DFT results

At the rev-vdW-DF2 level, the band of the Si-C stretch of CH3 bonded to Si (mixed with the rock of CH3 bonded to Si; 2 modes per cell) at the reacting site after the step O-H* + SiMe2(NMe2)2 → O-SiMe2(NMe2)* + HNMe2 on hydroxylated (-111) surface of monoclinic HfO2 with 2.3 terminal OH/nm² and 2.3 bridging OH/nm² (cell covering 1.3 square nanometres) (remark: the product may have lower forms) shows a mean length of the stretching bonds of 1.881 Å.

According to GGA-PBEsol, the band of the Ge-Si stretch of Si bonded to three C and Ge (mixed with the motion of the slab's own bonds; one mode per cell) at the reacting site after the step Ge-H* + SiMe3(NMe2) → Ge-SiMe3* + HNMe2 on Ge(100)-(2×1):H with one H bonded to each Ge of every dimer (cell covering 1.3 square nanometres) (remark: the product may have lower forms) has a mean length of the stretching bonds of 2.410 Å.

At the rev-vdW-DF2 level, the band of the symmetric C-H stretch of CH3 bonded to Si (3 modes per cell) at the reacting site after the step N-H* + SiMe3(NMe2) → N-SiMe3* + HNMe2 on α-cristobalite SiO2(101) with a surface NH2 density of 4.9 nm⁻² (cell covering 1.6 square nanometres) (remark: one of several forms of this termination; the product may have lower forms) shows a mean length of the stretching bonds of 1.103 Å.

According to GGA-PBEsol, the band of the antisymmetric N-H stretch of hydrogen-bonded NH3 bonded to Al (3 modes per cell) on AlN(0001), with NH2 on three in four of the top Al atoms and NH3 on the rest (1.0 nm² cell) (remark: the slab has an unscreened polarization field) has a mean length of the stretching bonds of 1.041 Å.

At the r2SCAN+rVV10 level, the band of the N-H stretch of NH bonded to two Si (one mode per cell) at the reacting site after the step N-HfCl3* + NH3 → N-HfCl2(NH2)* + HCl (earlier: HfCl4 binds at N-H and loses Cl as HCl) on β-Si3N4(0001) with 6.0 NH2 and 6.0 NH per nm² (1.5 nm² cell) (remark: the product may have lower forms) shows a mean length of the stretching bonds of 1.017 Å and a Cartesian force constant between the bond's two atoms (along the bond) of 39.8 eV/Å².

According to GGA-PBEsol, the band of the antisymmetric Si-Cl stretch of Cl bonded to Si (one mode per cell) at the reacting site after the step SiH2Cl2(g) → SiHCl2* + H* (at two neighbouring top atoms (bare Si and bare Si)) on Si(111) slab with H atoms on the remaining surface sites (cell covering 1.2 square nanometres) (remark: the product may have lower forms) has a mean length of the stretching bonds of 2.061 Å.

According to rev-vdW-DF2, the band of the O-H stretch of hydrogen-bonded OH bonded to Ga (2 modes per cell) on OH-covered β-Ga2O3(010) with 5.8 terminal OH nm⁻² and 5.8 bridging OH nm⁻² (cell covering 1.4 square nanometres) has a mean length of the stretching bonds of 0.988 Å.

At the rev-vdW-DF2 level, the band of the symmetric C-H stretch of CH3 bonded to Si (one mode per cell) at the reacting site before the step Cl* + SiMe3* → SiMe3Cl (earlier: SiMe3Cl dissociates at its bond to Cl) on bare (0001)-oriented Ru (cell covering 1.0 square nanometres) shows a mean length of the stretching bonds of 1.104 Å.

According to rev-vdW-DF2, the band of the O-H stretch of OH bonded to two Al (the lower in wavenumber of 2 such; one mode per cell) at the reacting site before the step O-H* + SiMe2(NMe2)2 → O-SiMe2(NMe2)* + HNMe2 on hydroxylated α-Al2O3(0001), with 15.3 bridging OH per nm² (1.4 nm² cell) has a mean length of the stretching bonds of 0.972 Å.

According to r2SCAN+rVV10, the band of the Zr-F stretch of F bonded to two Zr (mixed with the antisymmetric Zr-F stretch of F bonded to three Zr; skeletal bend at Zr bonded to five F and three O; 6 modes per cell) on fluorinated monoclinic ZrO2(-111), with 18.0 F per nm² (cell covering 1.3 square nanometres) has a mean length of the stretching bonds of 2.020 Å and a Cartesian force constant between the bond's two atoms (along the bond) of 11.5 eV/Å².

According to r2SCAN+rVV10, the band of the O-H stretch of OH bonded to Mo and Zn (one mode per cell) at the reacting site after the step O-H* + MoO2Cl2 → O-MoO2Cl* + HCl on hydroxylated (0001) face of wurtzite-phase ZnO with bridging OH at an areal density of 5.6 nm⁻² (cell covering 1.1 square nanometres) (remark: the slab has an unscreened polarization field; the product may have lower forms) has a mean length of the stretching bonds of 0.966 Å and a Cartesian force constant between the bond's two atoms (along the bond) of 48.0 eV/Å².